Q: What does HSE06 ΔSCF on r2SCAN+rVV10 geometries give for an O atom (bonded to Ru; one of 3 alike) of intact adsorbed RuO4 on monoclinic HfO$_2$($\bar{1}$11) fluorinated to 18.3 F atoms/nm² (adsorbed at a surface density of 0.76 × 10¹⁴ per cm²) (remark: its lab check passed, but had no case like this; the surface is metastable, as it has a lower form; a bond of the surface opens; less sure, as electrons probably drifted into a level that the hole pulls down)?
A: The O 1s binding energy (referenced to the vacuum level of the adsorbate-free surface, calibrated to one measured line) is 539.31 eV and the binding energy offset of the oxygen 1s photoemission peak from the substrate's own peak is 1.37 eV.

Task: estimate the DD-r2SCAN result for Se on Si's site next to Se on Si's site in diamond cubic Si (Fd-3m) (net spin 1 μB at charge +1 and 0 μB at charge 0).
Answer: mass-weighted displacement ΔQ between charge states +1 and 0 0.49 amu^½ Å and largest atomic displacement between the +1 and 0 charge states 0.02 Å

Task: estimate the rev-vdW-DF2 result for the elementary step CHOH* → CH* + OH* over (Ni,Si)-terminated NiSi(010) indexed with b < a < c.
Answer: d$_{TS}$(C-O), breaking bond 1.90 Å, abs(ν$_{imag}$) at the TS, rigid slab 307 1/cm, q$_{ads}$(TS), net Bader charge -1.34 e and ΔZPE‡ (forward) -0.08 eV

Task: estimate the r²SCAN result for an O atom (bonded to 3 Ga; 2.92 Å from the defect) at interstitial H (charge -1; as a hydroxyl; nearest metals Ga at 2.5 Å, Ga at 2.5 Å, Ga at 2.6 Å, Ga at 2.7 Å and Ga at 2.7 Å) in amorphous Ga2O3 (remark: not checked against measurements; a learned potential made the glass; metals trap two of the electrons, and in HSE06 such forms are almost never as stable as charge +1; includes a lasting rearrangement of the glass; without the cell's charged background, about 0.2 eV higher per unit of positive charge; with the core hole its sign may differ).
Answer: ΔE$_B$(O 1s, initial state) with respect to the pristine-film O average 0.27 eV and change in the atom's initial-state O 1s binding energy on introducing the defect 0.14 eV